PET-OMat-S (machine-learned potential) gives ordered ZnPbAs<sub>1.5</sub>P<sub>0.5</sub> (space group C2, #5) an isotropic shear modulus μ (Hill approximation) of 24.52 GPa, an isotropic Young's modulus in the Voigt–Reuss–Hill (VRH) scheme of 63.04 GPa, a Poisson's ratio (Hill) of 0.285, a v<sub>L</sub> (polycrystal) of 3.634 km/s, a v<sub>t</sub> (polycrystal) of 1.992 km/s and a θ<sub>D</sub> from elastic constants of 220.7 K.
SevenNet-0 (machine-learned potential) gives Co4Sb4SeS3 (space group R3) an isotropic shear modulus μ (Hill approximation) of 37.83 GPa, an isotropic Young's modulus in the Voigt–Reuss–Hill (VRH) scheme of 101.3 GPa, an elastic modulus C<sub>11</sub> of 158.0 GPa, an elastic modulus C<sub>12</sub> of 80.89 GPa, an elastic modulus C<sub>13</sub> of 79.59 GPa and an elastic modulus C<sub>33</sub> of 145.4 GPa.
PET-OMat-S (machine-learned potential) predicts that NiAgCu2In2 (space group P3m1) has an isotropic shear modulus μ (Hill approximation) of 28.73 GPa, an isotropic Young's modulus in the Voigt–Reuss–Hill (VRH) scheme of 78.71 GPa, an elastic modulus C<sub>11</sub> of 163.5 GPa, an elastic modulus C<sub>12</sub> of 84.89 GPa, an elastic modulus C<sub>13</sub> of 58.75 GPa and an elastic modulus C<sub>33</sub> of 175.3 GPa.
PET-OMAD-S (machine-learned potential) gives BaRu2SiP (space group I4mm) an isotropic shear modulus μ (Hill approximation) of 56.86 GPa, an isotropic Young's modulus in the Voigt–Reuss–Hill (VRH) scheme of 137.5 GPa, an elastic modulus C<sub>11</sub> of 199.3 GPa, an elastic modulus C<sub>12</sub> of 82.77 GPa, an elastic modulus C<sub>13</sub> of 41.23 GPa and an elastic modulus C<sub>33</sub> of 77.57 GPa.
Measurements on AsIn (F-43m) find a shear modulus of 30.5 GPa (isotropic average), a Young's modulus of 74 GPa and a Poisson's ratio of 0.3. PET-OMAD-S (machine-learned potential) gives B1 AsIn an isotropic shear modulus μ (Hill approximation) of 26.24 GPa, an isotropic Young's modulus in the Voigt–Reuss–Hill (VRH) scheme of 69.82 GPa, an elastic modulus C<sub>11</sub> of 151.3 GPa, an elastic modulus C<sub>12</sub> of 27.41 GPa, an elastic modulus C<sub>44</sub> of 13.48 GPa and a Poisson's ratio (Hill) of 0.331.
r²SCAN gives Cs<sub>4</sub>CuKO<sub>2</sub>Te (space group P4/mmm, #123) (cell parameters taken from Cs<sub>4</sub>KCuO<sub>2</sub>Se) an isotropic shear modulus μ (Hill approximation) of 7.75 GPa, an isotropic Young's modulus in the Voigt–Reuss–Hill (VRH) scheme of 21.04 GPa, an elastic modulus C<sub>11</sub> of 42.91 GPa, an elastic modulus C<sub>12</sub> of 10.62 GPa and an elastic modulus C<sub>13</sub> of 16.09 GPa.
MACE-MPA-0 (machine-learned potential) gives HgIn<sub>2</sub>Sc (space group P4/mmm, #123) an isotropic shear modulus μ (Hill approximation) of 24.44 GPa, an isotropic Young's modulus in the Voigt–Reuss–Hill (VRH) scheme of 64.44 GPa, an elastic modulus C<sub>11</sub> of 82.43 GPa, an elastic modulus C<sub>12</sub> of 44.51 GPa, an elastic modulus C<sub>13</sub> of 48.07 GPa and an elastic modulus C<sub>33</sub> of 85.91 GPa.
PET-MAD-S 1.6 (machine-learned potential) gives Ag<sub>3</sub>Al<sub>2</sub>InSe<sub>6</sub> (space group I-4, #82) an isotropic shear modulus μ (Hill approximation) of 16.17 GPa, an isotropic Young's modulus in the Voigt–Reuss–Hill (VRH) scheme of 43.98 GPa, an elastic modulus C<sub>11</sub> of 67.72 GPa, an elastic modulus C<sub>12</sub> of 46.18 GPa, an elastic modulus C<sub>13</sub> of 45.45 GPa and an elastic modulus C<sub>33</sub> of 61.81 GPa.
PET-OMat-S (machine-learned potential) predicts that O<sub>5</sub>TiW (space group Cm, #8) has an isotropic shear modulus μ (Hill approximation) of 58.14 GPa, an isotropic Young's modulus in the Voigt–Reuss–Hill (VRH) scheme of 155.3 GPa, a Poisson's ratio (Hill) of 0.335, a v<sub>L</sub> (polycrystal) of 6.565 km/s, a v<sub>t</sub> (polycrystal) of 3.267 km/s and a θ<sub>D</sub> from elastic constants of 457.5 K.
MACE-MPA-0 (machine-learned potential) gives Co<sub>4</sub>Mn<sub>2</sub>Pd (space group R3m, #160) an isotropic shear modulus μ (Hill approximation) of 75.43 GPa, an isotropic Young's modulus in the Voigt–Reuss–Hill (VRH) scheme of 191.5 GPa, an elastic modulus C<sub>11</sub> of 258.6 GPa, an elastic modulus C<sub>12</sub> of 84.19 GPa, an elastic modulus C<sub>13</sub> of 67.65 GPa and an elastic modulus C<sub>33</sub> of 290.5 GPa.
SG4 predicts that CdCu<sub>2</sub>Se<sub>2</sub>SiTe<sub>2</sub> (space group Fmm2, #42) has an isotropic shear modulus μ (Hill approximation) of 22.03 GPa, an isotropic Young's modulus in the Voigt–Reuss–Hill (VRH) scheme of 59.05 GPa, a Poisson's ratio (Hill) of 0.341, a v<sub>L</sub> (polycrystal) of 3.973 km/s and a v<sub>t</sub> (polycrystal) of 1.954 km/s.
vdW-DF-cx predicts that Bi2CF2 (space group P-3m1) has an isotropic shear modulus μ (Hill approximation) of 32.31 GPa, an isotropic Young's modulus in the Voigt–Reuss–Hill (VRH) scheme of 84.79 GPa, an elastic modulus C<sub>11</sub> of 138.0 GPa, an elastic modulus C<sub>12</sub> of 80.52 GPa, an elastic modulus C<sub>13</sub> of 53.95 GPa and an elastic modulus C<sub>33</sub> of 75.25 GPa.
SevenNet-0 (machine-learned potential) predicts that CrPt<sub>2</sub> (space group Cmcm, #63) has an isotropic shear modulus μ (Hill approximation) of 49.97 GPa, an isotropic Young's modulus in the Voigt–Reuss–Hill (VRH) scheme of 139.3 GPa, a Poisson's ratio (Hill) of 0.394, a v<sub>L</sub> (polycrystal) of 4.124 km/s, a v<sub>t</sub> (polycrystal) of 1.725 km/s and a θ<sub>D</sub> from elastic constants of 237.8 K.
PET-OMAD-S (machine-learned potential) predicts that Na<sub>3</sub>Te<sub>4</sub>V (space group P-43m, #215) has an isotropic shear modulus μ (Hill approximation) of 1.42 GPa, an isotropic Young's modulus in the Voigt–Reuss–Hill (VRH) scheme of 3.96 GPa, an elastic modulus C<sub>11</sub> of 13.50 GPa, an elastic modulus C<sub>12</sub> of 2.89 GPa, an elastic modulus C<sub>44</sub> of 0.32 GPa and a Poisson's ratio (Hill) of 0.397.
PET-OMat-S (machine-learned potential) gives V2NbB4 (space group Immm) an isotropic shear modulus μ (Hill approximation) of 212.2 GPa, an isotropic Young's modulus in the Voigt–Reuss–Hill (VRH) scheme of 500.7 GPa, a Poisson's ratio (Hill) of 0.180, a v<sub>L</sub> (polycrystal) of 9.437 km/s, a v<sub>t</sub> (polycrystal) of 5.897 km/s and a θ<sub>D</sub> from elastic constants of 921.3 K.
PET-OMat-S (machine-learned potential) gives RuCoNi2 (space group Imm2) an isotropic shear modulus μ (Hill approximation) of 88.95 GPa, an isotropic Young's modulus in the Voigt–Reuss–Hill (VRH) scheme of 233.1 GPa, a Poisson's ratio (Hill) of 0.310, a v<sub>L</sub> (polycrystal) of 5.721 km/s, a v<sub>t</sub> (polycrystal) of 3.000 km/s and a θ<sub>D</sub> from elastic constants of 440.6 K.
PBEsol predicts that Ca<sub>2</sub>HfO<sub>4</sub> (space group I4/mmm, #139) (at 15 GPa) has an isotropic shear modulus μ (Hill approximation) of 84.95 GPa, an isotropic Young's modulus in the Voigt–Reuss–Hill (VRH) scheme of 223.2 GPa, an elastic modulus C<sub>11</sub> of 424.6 GPa, an elastic modulus C<sub>12</sub> of 72.15 GPa and an elastic modulus C<sub>13</sub> of 111.6 GPa.
PET-OMAD-S (machine-learned potential) gives LaRu<sub>2</sub>Si<sub>2</sub>Sr (space group P4mm, #99) an isotropic shear modulus μ (Hill approximation) of 44.48 GPa, an isotropic Young's modulus in the Voigt–Reuss–Hill (VRH) scheme of 105.7 GPa, an elastic modulus C<sub>11</sub> of 166.0 GPa, an elastic modulus C<sub>12</sub> of 61.34 GPa, an elastic modulus C<sub>13</sub> of 24.43 GPa and an elastic modulus C<sub>33</sub> of 52.34 GPa.
PET-OMat-S (machine-learned potential) predicts that MoNb<sub>2</sub>Ni (space group Fm-3m, #225) has an isotropic shear modulus μ (Hill approximation) of 50.25 GPa, an isotropic Young's modulus in the Voigt–Reuss–Hill (VRH) scheme of 138.1 GPa, an elastic modulus C<sub>11</sub> of 224.3 GPa, an elastic modulus C<sub>12</sub> of 162.1 GPa, an elastic modulus C<sub>44</sub> of 69.32 GPa and a Poisson's ratio (Hill) of 0.374.
PET-MAD-S 1.6 (machine-learned potential) predicts that HfSe<sub>4</sub>Sr<sub>2</sub> (space group I4/mmm, #139) has an isotropic shear modulus μ (Hill approximation) of 25.63 GPa, an isotropic Young's modulus in the Voigt–Reuss–Hill (VRH) scheme of 66.28 GPa, an elastic modulus C<sub>11</sub> of 109.5 GPa, an elastic modulus C<sub>12</sub> of 20.51 GPa, an elastic modulus C<sub>13</sub> of 30.48 GPa and an elastic modulus C<sub>33</sub> of 99.03 GPa.
SevenNet-l3i5 (machine-learned potential) predicts that Co<sub>5</sub>Ti (space group F-43m, #216) has an isotropic shear modulus μ (Hill approximation) of 75.20 GPa, an isotropic Young's modulus in the Voigt–Reuss–Hill (VRH) scheme of 199.8 GPa, an elastic modulus C<sub>11</sub> of 274.0 GPa, an elastic modulus C<sub>12</sub> of 153.8 GPa, an elastic modulus C<sub>44</sub> of 87.33 GPa and a Poisson's ratio (Hill) of 0.328.
MACE-MPA-0 (machine-learned potential) gives Fe<sub>5</sub>Te<sub>4</sub> (space group I4/m, #87) an isotropic shear modulus μ (Hill approximation) of 25.94 GPa, an isotropic Young's modulus in the Voigt–Reuss–Hill (VRH) scheme of 66.91 GPa, an elastic modulus C<sub>11</sub> of 80.77 GPa, an elastic modulus C<sub>12</sub> of 42.63 GPa, an elastic modulus C<sub>13</sub> of 32.61 GPa and an elastic modulus C<sub>33</sub> of 100.2 GPa.
CHGNet 0.3.0 (machine-learned potential) predicts that Ba<sub>3</sub>Mn<sub>2</sub>O<sub>9</sub>Sc (space group P-3m1, #164) (remark: not the ground state) has an isotropic shear modulus μ (Hill approximation) of 57.66 GPa, an isotropic Young's modulus in the Voigt–Reuss–Hill (VRH) scheme of 148.4 GPa, an elastic modulus C<sub>11</sub> of 193.9 GPa, an elastic modulus C<sub>12</sub> of 78.36 GPa, an elastic modulus C<sub>13</sub> of 74.71 GPa and an elastic modulus C<sub>33</sub> of 201.4 GPa.
PET-OMAD-S (machine-learned potential) gives CdPb<sub>3</sub>S<sub>2</sub>Se<sub>2</sub> (space group R3m, #160) an isotropic shear modulus μ (Hill approximation) of 20.49 GPa, an isotropic Young's modulus in the Voigt–Reuss–Hill (VRH) scheme of 54.73 GPa, an elastic modulus C<sub>11</sub> of 76.71 GPa, an elastic modulus C<sub>12</sub> of 40.44 GPa, an elastic modulus C<sub>13</sub> of 46.57 GPa and an elastic modulus C<sub>33</sub> of 78.77 GPa.